HSE06 hybrid DFT gives Ca₂Mn₂Si₄O₁₁(OH)₄·2H₂O [C2, monoclinic] a clamped-ion dielectric permittivity ε(∞) of 2.79, an optical index n of 1.67, an optical anisotropy Δn of 0.068, a reflectivity below the band gap of 0.063 and an electronic polarizability of 30.1 Å³ per formula unit. Experimentally, Ca2Mn2(Si4O11(OH)2)(OH)2(H2O)2 (ruizite) has a refractive index of 1.734 (at 589 nm, greatest principal value).
r2SCAN + SOC gives holes in Sn₂Ca₃O₇ [Cmc2₁, orthorhombic] (remark: The holes are so heavy that they may hop rather than move in bands, which the calculation assumes) a maximum power factor per unit relaxation time (PF/τ) at 300 K of 8.9 ×10¹⁰ W/(m K² s), a maximum power factor per unit relaxation time (PF/τ) at 600 K of 9.3 ×10¹⁰ W/(m K² s) and a maximum power factor per unit relaxation time (PF/τ) at 900 K of 8.6 ×10¹⁰ W/(m K² s).
r2SCAN meta-GGA predicts that Bi₂YbO₄I [P4/mmm, tetragonal] has a Bi–O nearest-neighbor distance of 2.23 angstrom, an Yb–O nearest-neighbor distance of 2.36 angstrom and a Bi–I nearest-neighbor distance of 3.64 angstrom.
r2SCAN meta-GGA gives anti-CdI2-type Ti₂O a phonon free energy Fph(50 K) of 58 meV atom⁻¹, a phonon free energy Fph(100 K) of 57 meV atom⁻¹, a phonon free energy Fph(200 K) of 50 meV atom⁻¹, a phonon free energy Fph(298 K) of 34 meV atom⁻¹, a phonon free energy Fph(600 K) of -51 meV atom⁻¹ and a phonon free energy Fph(1000 K) of -222 meV atom⁻¹.
r2SCAN meta-GGA gives ZrPN₃ [C2/c, monoclinic] (at 300 K) a phonon frequency below which 50% of the heat is carried of 74 cm⁻¹ and a phonon frequency below which 90% of the heat is carried of 290 cm⁻¹.
r2SCAN + SOC predicts that electrons in the conduction band of YS₂ [C2/m, monoclinic] has a maximum power factor per unit relaxation time (PF/τ) at 300 K of 8.9 ×10¹⁰ W/(m K² s), a maximum power factor per unit relaxation time (PF/τ) at 600 K of 34 ×10¹⁰ W/(m K² s) and a maximum power factor per unit relaxation time (PF/τ) at 900 K of 59 ×10¹⁰ W/(m K² s).
r2SCAN + SOC gives AsP3 [Cm] (remark: The undoped crystal's own electrons and holes change the coefficient by 10 μV/K or more up to 10¹⁹ per cm³ at 300 K, up to 10²⁰ at 600 K and up to 10²⁰ at 900 K, and the second set's often at heavier doping and lower temperature too. Those values, of which some even have their sign reversed, hang on the gap, and on giving electrons and holes the same relaxation time. r2SCAN usually makes a gap too narrow. HSE06 gives these bands a gap of 0.55 eV) an intrinsic thermopower along the most conductive direction at 300 K of 238 μV/K, an intrinsic thermopower along the most conductive direction at 600 K of 155 μV/K, an intrinsic thermopower along the most conductive direction at 900 K of 124 μV/K, an intrinsic thermopower along the second most conductive direction at 300 K of -414 μV/K, an intrinsic thermopower along the second most conductive direction at 600 K of -301 μV/K and an intrinsic thermopower along the second most conductive direction at 900 K of -264 μV/K.
r2SCAN + SOC gives θ-TaN [P6̄m2, hexagonal] (remark: The undoped crystal's own electrons and holes change the coefficient by 10 μV/K or more up to 10¹⁹ per cm³ at 300 K, up to 10²⁰ at 600 K and up to 10²⁰ at 900 K, and the second set's often at heavier doping and lower temperature too. Those values hang on the overlap, and on giving electrons and holes the same relaxation time. r2SCAN can close a real gap. HSE06 gives these bands no gap) an undoped conductivity σ divided by scattering time τ at 300 K of 6.3 ×10¹⁸ per Ω m s, an undoped conductivity σ divided by scattering time τ at 600 K of 9.9 ×10¹⁸ per Ω m s and an undoped conductivity σ divided by scattering time τ at 900 K of 14 ×10¹⁸ per Ω m s.
r2SCAN meta-GGA predicts that GaZnCu₆ [P6̄m2, hexagonal] has an electron-phonon interaction constant λel-ph of 0.24, a share of the total EPC constant due to the three lowest-frequency phonon branches of 24 %, a superconducting transition temperature of 0.00 K, an anisotropic superconducting transition temperature of 0.00 K, a phonon-enhanced Sommerfeld coefficient of 6.4 mJ/(K² mol of formula units) and a density of states at the Fermi level for both spins of 0.27 per eV per atom.
r2SCAN meta-GGA gives Zr2Ni2AlBi [I-42d] a wavenumber of the highest-lying longitudinal polar phonon of 310 cm⁻¹.
r2SCAN+rVV10 gives C6H8MnO4S2 [P21212] (remark: without LO-TO splitting) a highest-frequency Γ mode without LO–TO splitting of 3093 cm⁻¹.
r2SCAN+U gives CoSiO3 [Pbca] a Co-projected mean phonon frequency of 204 cm⁻¹, a Si-projected mean phonon frequency of 583 cm⁻¹ and an O-projected mean phonon frequency of 512 cm⁻¹.
r2SCAN+rVV10 gives V₂BaF₁₂ [C2, monoclinic] (remark: without LO-TO splitting) a highest-frequency Γ mode without LO–TO splitting of 802 cm⁻¹.
r2SCAN + SOC predicts that electrons in the conduction band of AlGaZnTe₄ [I4̄, tetragonal] has a maximum power factor per unit relaxation time (PF/τ) at 300 K of 3.8 ×10¹⁰ W/(m K² s), a maximum power factor per unit relaxation time (PF/τ) at 600 K of 14 ×10¹⁰ W/(m K² s) and a maximum power factor per unit relaxation time (PF/τ) at 900 K of 29 ×10¹⁰ W/(m K² s).
PBEsol + SOC predicts that Sc4Sn2CN [P-3m1] has an electrical resistivity along the a axis at 300 K of 13 μΩ-cm and a c-axis resistivity at 300 K of 240 μΩ-cm.
r2SCAN + SOC gives electrons in Li2C6H4O8S2·2H2O [P-1] (remark: The electrons are so heavy that they may hop rather than move in bands, which the calculation assumes) a maximum power factor per unit relaxation time (PF/τ) at 300 K of 5.3 ×10¹⁰ W/(m K² s), a maximum power factor per unit relaxation time (PF/τ) at 600 K of 5.9 ×10¹⁰ W/(m K² s) and a maximum power factor per unit relaxation time (PF/τ) at 900 K of 5.0 ×10¹⁰ W/(m K² s).
r2SCAN+rVV10 predicts that NbS2F2 [P-1] has a √⟨u_a²⟩ of F at 298 K of 0.098 angstrom, a u_rms(F) along b at 298 K of 0.094 angstrom and a r.m.s. amplitude of thermal vibration of F along the c-axis at T = 298 K of 0.111 angstrom.
r2SCAN + SOC predicts that electrons in the conduction band of Re₂SbO₆ [C2/c, monoclinic] (remark: The undoped crystal's own electrons and holes change the coefficient by 10 μV/K or more up to 10²¹ per cm³ at 300 K, up to 10²¹ at 600 K and up to 10²¹ at 900 K, and the second set's often at heavier doping and lower temperature too. Those values hang on the overlap, and on giving electrons and holes the same relaxation time. r2SCAN can close a real gap. HSE06 gives these bands no gap) has a thermopower at 300 K for a doping level of 1e+18 cm⁻³ of -9 μV/K, a thermopower at 300 K for a doping level of 1e+19 cm⁻³ of -9 μV/K, a thermopower at 300 K for a doping level of 1e+20 cm⁻³ of -9 μV/K and a thermopower at 300 K for a doping level of 1e+21 cm⁻³ of -3 μV/K.
r2SCAN meta-GGA predicts that CuYbSb₂ [P4/nmm, tetragonal] has a formation energy of -0.6 eV per atom.
r2SCAN + SOC predicts that holes in indium β-alumina (Al₁₁InO₁₇) has a thermopower at 900 K for a doping level of 1e+18 cm⁻³ of 769 μV/K, a thermopower at 900 K for a doping level of 1e+19 cm⁻³ of 570 μV/K, a thermopower at 900 K for a doping level of 1e+20 cm⁻³ of 371 μV/K and a thermopower at 900 K for a doping level of 1e+21 cm⁻³ of 165 μV/K.
r2SCAN + SOC gives holes in ilmenite SnZnO₃ a maximum power factor per unit relaxation time (PF/τ) at 300 K of 32 ×10¹⁰ W/(m K² s), a maximum power factor per unit relaxation time (PF/τ) at 600 K of 42 ×10¹⁰ W/(m K² s) and a maximum power factor per unit relaxation time (PF/τ) at 900 K of 43 ×10¹⁰ W/(m K² s).
HSE06 + SOC gives electrons in the conduction band of CuZrSiP [P4/nmm, tetragonal] a thermopower at 600 K for a doping level of 1e+18 cm⁻³ of -11 μV/K, a thermopower at 600 K for a doping level of 1e+19 cm⁻³ of -11 μV/K, a thermopower at 600 K for a doping level of 1e+20 cm⁻³ of -11 μV/K and a thermopower at 600 K for a doping level of 1e+21 cm⁻³ of -9 μV/K.
r2SCAN meta-GGA predicts that GaBa₄SbO₈ [Cmmm, orthorhombic] has a mean force-constant self-term for Ba of 116 N/m, a mean force-constant self-term for Ga of 211 N/m, a mean force-constant self-term for Sb of 568 N/m and a mean force-constant self-term for O of 148 N/m.
r2SCAN meta-GGA gives BiYO₄ [P2₁/c, monoclinic] (at 600 K) a cubic anharmonic force as a percentage of the harmonic force at classical thermal displacements of 21, a percentage contribution of four-phonon processes to the scattering of heat-carrying phonons of 19 and a coherences' conductivity κC as a percentage of total lattice thermal conductivity of 34.